| Formula | Case | Method | Remark | Result |
|---|---|---|---|---|
| diamond(100)-(2×1), with one H on each dimer atom, after adsorbing 3.0 HF per nm² | removal of one surface atom as CH2(g), 1.01 nm² cell | r2SCAN+rVV10 | not checked against measurements; a rebuilt layer, which a real surface needn't reach; an upper bound | removal energy (at the easiest site found, with any ligands taken from the surface) 5.95 eV |
| prereaction adduct in the vapor-phase silylation MoF<sub>5</sub> + SiHCl<sub>3</sub> → Mo(SiCl<sub>3</sub>)F<sub>4</sub> + HF | spin doublet | r2SCAN-D4//ωB97X-D3(BJ) | not checked against measurements | enthalpy at 298 K relative to the separated reactants -25.3 kJ/mol |
| a-InGaZnO (In:Ga:Zn = 3:2:1) | O atom (bonded to 3 In and 1 Zn; 2.85 Å from the defect) at an O vacancy (charge +2; the missing O was bonded to 1 In, 1 Ga and 1 Zn; nearest metals In at 2.2 Å, Ga at 2.5 Å, Zn at 2.7 Å, Zn at 2.7 Å and In at 3.5 Å) | DFT (r2SCAN) | not checked against measurements; a learned potential made the glass; without the cell's charged background, about 0.2 eV higher per unit of positive charge; with the core hole its sign may differ | initial-state O 1s binding-energy shift (relative to its element's mean in the defect-free film) -0.11 eV; initial-state O 1s binding-energy shift (relative to the same atom without the defect) 0.21 eV |
| bare monoclinic-phase ZrO<sub>2</sub> (001) substrate | C atom (in C3H9Si; bonded to 3 H and Si; one of 3 alike) of reacted SiMe3Cl (split into C3H9Si (on O) and Cl (on Zr)), areal coverage of 0.93 per square nanometer | HSE06 ΔSCF on r2SCAN+rVV10 geometries | not checked against measurements; the surface is metastable, as it has a lower form; other products may be lower | core-level C 1s binding-energy shift (relative to C bonded to 3 H and Si in gaseous SiMe3Cl) -0.90 eV |
| polar orthorhombic (Pca21) HfO<sub>2</sub> with Ca on 3.12% of the cation sites and Nb on 6.25% of the cation sites | stress-free cell, one SQS of composition Hf<sub>29</sub>Nb<sub>2</sub>CaO<sub>64</sub>, uniform +P to -P reversal, polar ↔ spacer layers | DFT (LDA) | not checked against measurements; another path to the same state is lower | switching barrier 126.8 meV per formula unit |
| amorphous GaZnO_x (Ga/Zn = 1/1) | Zn atom (bonded to 4 O; 3.24 Å from the defect) at an O vacancy holding one H (charge +1; as H on metal; the missing O was bonded to 3 Ga; nearest metals Ga at 1.9 Å, Ga at 2.4 Å, Ga at 2.8 Å, Zn at 2.9 Å and Zn at 3.4 Å) | DFT (r2SCAN) | not checked against measurements; a learned potential made the glass; without the cell's charged background, about 0.2 eV higher per unit of positive charge; with the core hole its sign may differ | initial-state Zn 1s binding-energy shift (relative to its element's mean in the defect-free film) 0.25 eV; initial-state Zn 1s binding-energy shift (relative to the same atom without the defect) 0.23 eV |
| a-InGaZnO (In:Ga:Zn = 1:3:2) | O atom (bonded to 2 Ga and 1 Zn at 1.81 to 1.97 Å), pristine structure from quench run 6 | DFT (r2SCAN) | such values missed their lab check; a learned potential made the glass | quadrupole coupling C_Q of ¹⁷O 6.03 MHz; field-gradient asymmetry η 0.54 |
| amorphous InGaO_x (In/Ga = 2/1) | Ga atom (bonded to 5 O; 3.53 Å from the defect) at an O vacancy holding one H (charge -1; as H on metal; the missing O was bonded to 2 In and 1 Ga; nearest metals Ga at 1.8 Å, In at 2.0 Å, In at 2.4 Å, In at 3.4 Å and In at 3.5 Å) | HSE06 on r2SCAN geometries | such values missed their lab check; a learned potential made the glass; it may ionize in a larger cell; metals trap two of the electrons, and in HSE06 such forms are almost never as stable as charge +1; includes a lasting rearrangement of the glass | quadrupole coupling C_Q of ⁷¹Ga 17.1 MHz |
| amorphous HfO<sub>2</sub> surface with F at an areal density of 6.7 atoms/nm² | N atom (bonded to 3 H, and to Hf of the surface; donating an H bond to F) of intact adsorbed NH3, areal coverage of 0.84 per square nanometer | r2SCAN ΔSCF on r2SCAN+rVV10 geometries | its lab check passed, but had no case like this; one small patch, and a learned potential made the glass; the surface is metastable, as it has a lower form; a bond of the surface opens | core-level N 1s binding energy (from the vacuum level of the adsorbate-free surface, calibrated to one measured line) 406.39 eV |
| the aqueous cleavage of the Sn-N bond of Sn(OH)3-NHSn(OH)3 (a cluster model of the oxidised surface of a nitride of Sn) by HF2⁻ | 3 further explicit waters, etchant at 1 mol/L, a path on which the metal first binds the new group | PBE0-D3(BJ)/SMD//B3LYP-D4 | this method missed its lab check; includes the metal's uptake of water; the metal may hold too few waters; forms with a further bridge, which can be much lower, were left out | Gibbs energy of the second transition state relative to the separated reactants (Sn-F forms and H transfer, 25 °C) -84.1 kJ/mol; Gibbs energy of the second intermediate relative to the separated reactants (with the bond whole and a new group other than water on the metal, 25 °C) -135.8 kJ/mol |
| a-Al<sub>2</sub>O<sub>3</sub> (7.2 OH/nm²) | surface O atom (bonded to H and Al, and to In of the adsorbate; 0.5 Å below the adsorbate-free surface's top heavy atom) beside the adsorbed product of the step O-H* + InMe3 → O-InMe2* + CH4, areal coverage of 0.90 per square nanometer | r2SCAN on r2SCAN+rVV10 geometries | one small patch, and a learned potential made the glass; the surface is metastable, as it has a lower form; the product may have lower forms | Bader charge of O (ground state) -1.39 e; Bader charge of O (with the core hole, counting its charge) -1.01 e |
| the reaction HCl* → Cl* + H* on Si-terminated tetragonal WSi2(112) precovered with 7.2 N per nm² | 1.24 nm² cell | harmonic transition-state theory on r2SCAN+rVV10//rev-vdW-DF2 | the same calculation in rev-vdW-DF2 missed its lab check on clean surfaces' barriers; the saddle has no imaginary mode on a rigid slab; the surface itself rearranges; any barrier to entering the layer is left out | log10 of the reaction probability per collision from the gas (300 °C, if the layer doesn't block it) -1.2 |